Computed values

Formula  Symmetry  System  Method  Remark  Result
N_O defect in a-In-Ga-O (In/Ga = 2/1)  -  at an O site originally bonded to Ga at 1.92 Å, Ga at 1.93 Å, In at 2.12 Å, In at 2.17 Å  HISS  a learned potential made the glass; not checked against measurements, and a related check on crystals missed; a single hole may be bound too weakly; one site in one model  effective U parameter (correlation energy) -0.75 eV
the aqueous cleavage of the Si-O bond of Si(OH)3-OH by HF with HCl  -  3 further explicit waters, etchant at 1 mol/L, its parts already together, associative path  ωB97M-V/SMD//B3LYP-D4  this method missed its lab check  electronic energy change from the separated reactants to transition state 3 (Si-O bond dissociation) -63.2 kJ/mol; electronic energy of the product complex relative to the isolated reactants -86.3 kJ/mol
oxygen vacancy near the a-ZrO₂/a-Al₂O₃ interface  -  4.1 Å into the amorphous ZrO2 from interface 2, at a site bonded to 3 Zr, Fermi level at the VBM of amorphous ZrO2, against O2 molecules  hybrid DFT (HSE06)  one site in one model; not converged with the cell's size; not checked against measurements  formation energy, charge state +1 1.39 eV; formation energy, charge state 0 5.68 eV
SiHI2 adsorbed on Si-terminated tetragonal MoSi2(112) precovered with 16.9 Si per nm²  -  1.24 nm² cell  r2SCAN+rVV10//rev-vdW-DF2  the same calculation in rev-vdW-DF2 missed its lab check on clean surfaces; the surface itself rearranges; the layer rearranges into a lower form than its reference; the layer has a lower arrangement that the search missed  formation energy w.r.t. HI(g) + SiH₄(g) + H₂(g) -2.85 eV
tetragonal CaRu₂P₂  I4/mmm  r2SCAN structure  r2SCAN with spin–orbit coupling + Boltzmann transport with a constant relaxation time  the same calculation in r2SCAN missed its lab check on Hall coefficients for a constant mean free path  ordinary low-field Hall coefficient RH for B ∥ a at 295 K (negative for electrons) 3.36 ×10⁻¹⁰ m³/C; low-field ordinary Hall coefficient RH at 295 K for B ∥ c -1.55 ×10⁻¹⁰ m³/C; ordinary RH at 295 K (low-field limit, directional average, negative if electron-like) 1.72 ×10⁻¹⁰ m³/C
Br-adatom-covered TiSi(210) (Si-terminated, axes b < c < a)  -  0.97 nm² cell  r2SCAN+rVV10//rev-vdW-DF2  not checked against measurements  mean formation energy per adsorbate at 1.0 per nm², against Br₂(g) -2.11 eV; mean formation energy per adsorbate at 2.1 per nm², against Br₂(g) -2.11 eV; mean formation energy per adsorbate at 4.1 per nm², against Br₂(g) -2.06 eV; mean formation energy per adsorbate at 6.2 per nm², against Br₂(g) -1.97 eV; mean formation energy per adsorbate at 7.2 per nm², against Br₂(g) -1.91 eV; mean formation energy per adsorbate at 8.2 per nm², against Br₂(g) -1.76 eV
a-InGaZnO (In:Ga:Zn = 3:1:2)  -  O atom (bonded to 3 In; to 3 In and 1 Zn without the defect; 2.82 Å from the defect) at interstitial H (charge -1; as H on metal; nearest metals In at 1.8 Å, In at 2.1 Å, Zn at 2.6 Å, Ga at 3.1 Å and In at 3.2 Å)  HSE06 on r2SCAN geometries  such values missed their lab check; a learned potential made the glass; usually not the lowest form at this charge  ¹⁷O C_Q 5.04 MHz
SiO2  P3121  α-quartz structure, in tension along [0001], other stresses relaxed  DFT (r2SCAN)  not checked against measurements; approximate; only a few wavevectors were tested  ideal strength (true stress, limited by phonon instability) 80.7 GPa; critical engineering tensile strain εc for the first lattice instability 46.4 %
amorphous Al2O3 with 7.2 OH per nm²  -  surface Al atom (bonded to 5 O, and to N of the adsorbate; 1.9 Å below the adsorbate-free surface's top heavy atom) beside intact adsorbed HNEtMe, coverage 0.90 per nm²  r2SCAN ΔSCF on r2SCAN+rVV10 geometries  one small patch, and a learned potential made the glass; the surface is metastable, as it has a lower form; its calibration, in a metal, may not carry over  Al 2p3/2 binding energy (referenced to the vacuum level of the adsorbate-free surface, calibrated to one measured line) 79.66 eV
the gas-phase reaction NH2Br → NHBr + H  -  -  PBE0-D3(BJ)  not checked against measurements  bond dissociation enthalpy (BDE) at 298 K 375.8 kJ/mol; reaction entropy at a temperature of 298 K and a pressure of 1 bar 115 J/(mol K)
the gas-phase dissociative electron attachment e⁻ + CF3OCF3 → CF3OCF2⁻ + F  -  parent molecule: bis(trifluoromethyl) ether  ωB97M-V//ωB97X-D3(BJ)  not checked against measurements  minimum energy thermochemically required for the reaction at 0 K 3.13 eV
O vacancy near the amorphous-Al₂O₃/bixbyite-In₂O₃(001) interface  -  2.4 Å into the bixbyite In2O3 from interface 1, total charge 0, reaction: the O vacancy + H2 → 2 H on its cations  RPBE + transition-state theory with a kT/h prefactor  one path at one site in one model; the products have a lower arrangement; not checked against measurements  log10 k_−1 (k_−1 in s⁻¹, reverse step, ZPE-corrected) at 125 °C -1.1; log10 k_−1 (k_−1 in s⁻¹, reverse step, ZPE-corrected) at 400 °C 4.9
oxygen vacancy near the a-Al₂O₃/a-InGa₃Zn₂O₈ interface  -  3.1 Å into the amorphous Al2O3 from interface 2, at a site bonded to 3 Al  TASK  one site in one model; one charge is only metastable; the same calculation in HSE06 missed its lab check  thermodynamic transition level ε(+1/0) relative to the valence band maximum of amorphous InGa₃Zn₂O₈ 3.02 eV
a free-standing (001) film of 6 cation layers cut from polar orthorhombic (Pca21) Hf0.5Zr0.5O2  -  polar axis c, Hf and Zr in alternate planes, with 2 H2O taken up on each face and 1 × (H⁺ taken off on the positive face and H⁺ added on the negative face) per 26 Å² cell  one-shot HSE06 on r2SCAN+rVV10 orbitals and geometries  not checked against measurements; rough, as the bare film leaves this phase  reaction energy per cell of the bare film taking up H₂O (negative when exothermic) -5.020 eV
atomic N adsorbed on fluorinated monoclinic ZrO2(-111), with 18.0 F per nm²  -  coverage 0.75 per nm²  HSE06-D3//r2SCAN+rVV10  not checked against measurements; distant slab atoms move, so it may depend on the cell's size; the surface is metastable, as it has a lower form; a bond of the surface opens  E_ads (negative for stable adsorption) -0.69 eV; Ead referenced to 0.5 N₂ 4.21 eV
an isolated pair of neutral Mg and Te atoms  -  lowest electronic state found, head-on collision, by centre-of-mass energy  scalar-relativistic CCSD(T)  not checked against measurements  apsis of the collision at 1000 eV 0.532 Å
gas-phase reaction GeH3(NMe2) → GeH2 + HNMe2  -  -  CCSD(T)//PBE0-D3(BJ)  not checked against measurements  reaction enthalpy at 298 K 150.6 kJ/mol
the reaction Ni(tmeda)Cl2* + SiCl3* → Ni(tmeda)Cl* + SiCl4* on Ni/Si-terminated NiSi(111)  -  tmeda: tetramethylethylenediamine  harmonic transition-state theory on rev-vdW-DF2  this method missed its lab check on barriers; the path may rise further; only an estimate, as no saddle converged  lg(kf/s⁻¹) at 200 °C, site-normalised, unit coverages 6.9; lg(kf/s⁻¹) at 300 °C, site-normalised, unit coverages 7.7; lg(kf/s⁻¹) at 400 °C, site-normalised, unit coverages 8.3; lg(k_rev/s⁻¹) at 300 °C, site-normalised, unit coverages 3.6
diamond(111), with one H on each top C atom  -  etch step (*C)3CH + H2O(g) → (*C)3C(OH) + H2(g) (H2O replacing H), 0.88 nm² cell  r2SCAN+rVV10  -  atomic charge of the reacting C atom at the transition state from Bader analysis -0.01 e; atomic charge of the reacting O atom at the transition state from Bader analysis -1.17 e
a-InGaZnO (In:Ga:Zn = 1:3:6)  -  Zn atom (bonded to 4 O; 3.17 Å from the defect) at an O vacancy (charge +2; the missing O was bonded to 1 Ga and 3 Zn; nearest metals Zn at 2.1 Å, Zn at 2.4 Å, Ga at 2.5 Å, Ga at 2.9 Å and Zn at 3.2 Å)  DFT (r2SCAN)  not checked against measurements; a learned potential made the glass; the structure isn't a minimum in HSE06; includes a lasting rearrangement of the glass; without the cell's charged background, about 0.2 eV higher per unit of positive charge; with the core hole its sign may differ  initial-state ΔBE(Zn 1s) vs. the Zn mean in the defect-free film 0.05 eV; initial-state contribution to the Zn 1s binding energy shift, referenced to the same atom with no defect present -0.34 eV
gaseous Zr(MeCp)Me(OMe)⁻  -  singlet, anion of: methoxo(methyl)(methylcyclopentadienyl)zirconium  ωB97X-D3(BJ)  -  zero-point energy EZP 5.027 eV
Sr2Bi3  Pnna  r2SCAN structure, axes c < b < a  DFT (r2SCAN)  without dispersion, so weakly bound layers or chains may lie too far apart  G/A (ballistic) across (001) 0.225 ×10¹⁵ S/m²; G/A (ballistic) across (100) 0.0748 ×10¹⁵ S/m²; G/A (ballistic) across (010) 0.235 ×10¹⁵ S/m²; G/A (ballistic) across (110) 0.217 ×10¹⁵ S/m²; G/A (ballistic) across (101) 0.209 ×10¹⁵ S/m²; G/A (ballistic) across (011) 0.196 ×10¹⁵ S/m²
H/Si(100)-(2×1) at 1 ML coverage (one H on each dimerized Si)  -  band of the Mo-Cl stretch of Cl bonded to Mo (mixed with the motion of the slab's own bonds; one mode per cell) at the reacting site after the step Si-H* + MoCl5 → Si-MoCl4* + HCl, 1.2 nm² cell  r2SCAN+rVV10  the product may have lower forms; less sure, as it couples to atoms that were held  fraction of the band's vibrational character from the assigned motion 38 %
bare W(110) surface  -  reaction HfCl4 → HfCl3* + Cl* at a full inhibitor layer of 3-hexyne (bound by hexyne → C6H9* + ½ H2; 3.4 per nm²), 1.48 nm² cell, gas at 10 Pa  transition-state theory on optB88-vdW//r2SCAN+rVV10  not checked against measurements; the top may be a constrained point on the way into the layer; with estimated vibrations  Arrhenius activation energy of the surface reaction starting from the adsorbed state at 250 °C 1.67 eV; log10 of the surface reaction rate constant relative to the adsorbed state, k in s⁻¹, T = 250 °C -4.9; log10 of the reverse rate constant in s⁻¹ at 250 °C 9.8; log10 of forward reaction events per site per second at 250 °C, disregarding the reverse reaction -12.7